Calculated properties

* Mn_3 on clean NiSi(010) (space group Pnma, b shortest), lowest energy found, reactions with the surface allowed: RPBE (remark: the same calculation in r2SCAN+rVV10 missed its lab check; may include a change of the surface itself; it reacts with the surface, and a lower structure may well be missing; its magnetic state differs between methods; the thin slab distorts; the surface is metastable, as it has a lower form) energy gain per atom on clustering of isolated adatoms (positive if clustering is favorable) 0.07 eV, binding energy per atom relative to free atoms (positive = bound) 3.47 eV
* Zn_6 on Ru(0001) with 1 ML of H in fcc hollows, minimum-energy configuration found, non-reacted with the surface: r2SCAN+rVV10 (remark: this method missed its lab check; a larger cell may hold a lower, longer shape; rests on an intact structure that is metastable against reacting with the surface) energy gain per atom on clustering of isolated adatoms (positive if clustering is favorable) 0.57 eV, adatom detachment energy (one atom, final state an isolated adatom) 0.70 eV, energy per atom relative to the bulk metal 0.41 eV, binding energy per atom relative to free atoms (positive = bound) 1.27 eV, fragmentation energy into adsorbed clusters of 4 and 2 atoms 0.69 eV, fragmentation energy into adsorbed clusters of 3 and 3 atoms 0.56 eV
* Zn_5 cluster on a 1T-HfS2 monolayer, minimum-energy configuration found, non-reacted with the surface: DFT-PBEsol (remark: the same calculation in r2SCAN+rVV10 missed its lab check) energy gain per atom on clustering of isolated adatoms (positive if clustering is favorable) 0.57 eV, adatom detachment energy (one atom, final state an isolated adatom) 0.59 eV, energy per atom relative to the bulk metal 0.78 eV, binding energy per atom relative to free atoms (positive = bound) 0.80 eV, fragmentation energy into adsorbed clusters of 3 and 2 atoms 0.61 eV
* cluster of 2 Mg atoms on a 4H-SiC(0001) surface whose top-layer Si atoms are each terminated by a single H, minimum-energy configuration found, non-reacted with the surface: HSE06+D3(BJ)//r2SCAN+rVV10 (remark: the same calculation in r2SCAN+rVV10 missed its lab check) energy gain per atom on clustering of isolated adatoms (positive if clustering is favorable) 0.11 eV, adatom detachment energy (one atom, final state an isolated adatom) 0.21 eV, binding energy per atom relative to free atoms (positive = bound) 0.37 eV
* a 2-atom Pd cluster on θ-TaN(0001), with a full layer of NH in the places of the next N, lowest form found, unreacted with the surface: r2SCAN+rVV10 (remark: this method missed its lab check; rests on an intact structure that is metastable against reacting with the surface; the program warned about an electronic state; the slab's magnetism may be an artefact; the flat form may be barely stable, or a saddle; an idealized termination; the flat form isn't level) energy gain per atom on clustering of isolated adatoms (positive if clustering is favorable) 0.30 eV, adatom detachment energy (one atom, final state an isolated adatom) 0.60 eV, binding energy per atom relative to free atoms (positive = bound) 1.67 eV
* a 3-atom Mn cluster on bare C54-TiSi2(001), lowest form found, unreacted with the surface: DFT-PBEsol (remark: the same calculation in r2SCAN+rVV10 missed its lab check; rests on an intact structure that is metastable against reacting with the surface; the thin slab distorts; the surface is metastable, as it has a lower form) energy gain per atom on clustering of isolated adatoms (positive if clustering is favorable) 0.62 eV, adatom detachment energy (one atom, final state an isolated adatom) 1.01 eV, binding energy per atom relative to free atoms (positive = bound) 3.70 eV
* Co_5 cluster on α-cristobalite SiO2(101) (4.9 Si-H/nm²), minimum-energy configuration found, non-reacted with the surface: r2SCAN+rVV10 (remark: this method missed its lab check; may include a change of the surface itself; rests on an intact structure that is metastable against reacting with the surface; the heaped form may be barely stable, or a saddle) energy gain per atom on clustering of isolated adatoms (positive if clustering is favorable) 1.87 eV, adatom detachment energy (one atom, final state an isolated adatom) 1.59 eV, binding energy per atom relative to free atoms (positive = bound) 2.31 eV, fragmentation energy into adsorbed clusters of 3 and 2 atoms 2.23 eV
* 5-atom bismuth cluster on the (111) surface of aluminum, minimum-energy configuration found, non-reacted with the surface: RPBE (remark: the same calculation in r2SCAN+rVV10 missed its lab check) energy gain per atom on clustering of isolated adatoms (positive if clustering is favorable) -0.15 eV, adatom detachment energy (one atom, final state an isolated adatom) -0.10 eV, binding energy per atom relative to free atoms (positive = bound) 2.37 eV, fragmentation energy into adsorbed clusters of 3 and 2 atoms -0.12 eV
* Ag_4 cluster on β-Si3N4(10-10) with 4.5 NH2 and 4.5 NH groups per nm², minimum-energy configuration found, non-reacted with the surface: HSE06+D3(BJ)//r2SCAN+rVV10 (remark: the same calculation in r2SCAN+rVV10 missed its lab check) energy gain per atom on clustering of isolated adatoms (positive if clustering is favorable) 1.23 eV, binding energy per atom relative to free atoms (positive = bound) 1.83 eV, fragmentation energy into adsorbed clusters of 2 and 2 atoms 0.67 eV
* a 6-atom Au cluster on bare RuAl(110), lowest form found, unreacted with the surface: DFT-PBEsol (remark: the same calculation in r2SCAN+rVV10 missed its lab check; a larger cell may hold a lower, longer shape) energy gain per atom on clustering of isolated adatoms (positive if clustering is favorable) 0.25 eV, adatom detachment energy (one atom, final state an isolated adatom) 0.27 eV, energy per atom relative to the bulk metal -0.14 eV, binding energy per atom relative to free atoms (positive = bound) 3.87 eV, fragmentation energy into adsorbed clusters of 4 and 2 atoms 0.34 eV, fragmentation energy into adsorbed clusters of 3 and 3 atoms 0.55 eV
* Zn_6/NH-TiN(111) (full NH layer on the next N sites), minimum-energy configuration found, non-reacted with the surface: RPBE (remark: the same calculation in r2SCAN+rVV10 missed its lab check; an idealized termination) energy gain per atom on clustering of isolated adatoms (positive if clustering is favorable) 0.11 eV, adatom detachment energy (one atom, final state an isolated adatom) 0.23 eV, energy per atom relative to the bulk metal 0.63 eV, binding energy per atom relative to free atoms (positive = bound) 0.11 eV
* a 6-atom Re cluster on Mo(110), lowest form found, unreacted with the surface: DFT-PBEsol (remark: the same calculation in r2SCAN+rVV10 missed its lab check) energy gain per atom on clustering of isolated adatoms (positive if clustering is favorable) 0.47 eV, adatom detachment energy (one atom, final state an isolated adatom) 0.81 eV, energy per atom relative to the bulk metal 1.02 eV, binding energy per atom relative to free atoms (positive = bound) 7.77 eV, fragmentation energy into adsorbed clusters of 4 and 2 atoms 1.11 eV, fragmentation energy into adsorbed clusters of 3 and 3 atoms 1.46 eV